Simulation summary

- Cd2Bi2S4IBr (Cm, No. 8): optB88-vdW mean electron effective mass 0.33 electron masses
- tetragonal zinc phosphide, uniaxially strained by +1.6% along [100]: PBE (remark: doubtful: the gap is so narrow that the bands may be inverted) mean electron effective mass 0.15 electron masses
- InGa3TeSe3 (P3m1, No. 156), (0001) plane strained biaxially by -0.8%: PBEsol+D3(BJ) mean electron effective mass 0.08 electron masses
- Hf3SiO8 (C2/m, No. 12), (010) in-plane biaxial strain of +2%, no out-of-plane cell relaxation: PBE mean electron effective mass 0.65 electron masses
- Ba3B2As4 (P212121), -2% biaxial strain in the (010) plane: PBE mean electron effective mass 0.49 electron masses
- marcasite-type ruthenium diphosphide: PBEsol mean electron effective mass 0.66 electron masses
- KH2PO3S (Cm, No. 8): optB88-vdW mean electron effective mass 0.46 electron masses
- 2H-silver indium oxide, (0001) plane strained biaxially by -2%: PBE (remark: doubtful: the gap is so narrow that the bands may be inverted) mean electron effective mass 0.27 electron masses
- BaPbZr2O6 (Pmm2, No. 25): PBE mean electron effective mass 0.70 electron masses
- iron trigallide (P42/mnm, No. 136): LDA mean electron effective mass 0.93 electron masses
- MgCdZnO3 (P21, No. 4), (001) plane strained biaxially by -1.5%: r2SCAN mean electron effective mass 0.25 electron masses
- copper diphosphide (P21/c, No. 14), [010], [001] shear strain component = +0.75%: PBE (remark: doubtful) mean electron effective mass 0.39 electron masses
- aluminum niobate (P21, No. 4): PBEsol (remark: doubtful) mean electron effective mass 2.52 electron masses
- CuBiBr4 (Cmmm): PBE mean electron effective mass 0.35 electron masses
- MgZn4O5 (C2/m), +2.25% uniaxial strain along [001]: PBEsol mean electron effective mass 0.21 electron masses
- GeSiC2 (P-4m2, No. 115), (001) plane strained biaxially by -0.75%: PBE+D3 mean electron effective mass 0.29 electron masses
- WMoS3Se (Cm), +0.75% biaxial strain in the (100) plane: PBE mean electron effective mass 0.58 electron masses
- Hf2SiN4 (I-42d, No. 122): optB86b-vdW mean electron effective mass 0.57 electron masses
- GeSi3O8 (P2/m, No. 10), (001) plane strained biaxially by +2%: GLLB-SC mean electron effective mass 0.47 electron masses
- GeZnO2 (Pmn21): PBE mean electron effective mass 0.53 electron masses
- In2AlN3 (P-3m1, No. 164), uniaxially strained by +2.4% along [11-20]: GLLB-SC mean electron effective mass 0.15 electron masses
- Pb2HfSnO6 (Pmm2): r2SCAN mean electron effective mass 0.35 electron masses
- MgZnFe2F10 (C2, No. 5): PBEsol (remark: not the ground state; doubtful) mean electron effective mass 5.01 electron masses
- W2Mo2Se3Te5 (P3m1, No. 156), uniaxially strained by -2% along [0001]: LDA mean electron effective mass 0.46 electron masses
- MgCdHgSe3 (P3m1, No. 156), (11-20) plane strained biaxially by +1.6%: PBEsol+D3(BJ) (remark: doubtful: the gap is so narrow that the bands may be inverted) mean electron effective mass 0.05 electron masses
- KTlCl2 (P-3m1), on the lattice of KTlBr2: PBE mean electron effective mass 0.48 electron masses
- Sc2BN3 (P63mc, No. 186): PBEsol mean electron effective mass 0.40 electron masses
- alpha-sodium cobalt oxide: PBEsol mean electron effective mass 1.08 electron masses
- Ba2HfPbO6 (I4/m): optB88-vdW mean electron effective mass 0.36 electron masses
- Cu2InGaO4 (P-6m2, No. 187): r2SCAN+D4 mean electron effective mass 0.53 electron masses
- InGaO3 (Cm), -3% biaxial strain in the (100) plane: PBE mean electron effective mass 0.17 electron masses
- 2H-WSSe (P63mc, No. 186), (0001) plane strained biaxially by -1%: GFN1-xTB (tight binding) mean electron effective mass 0.56 electron masses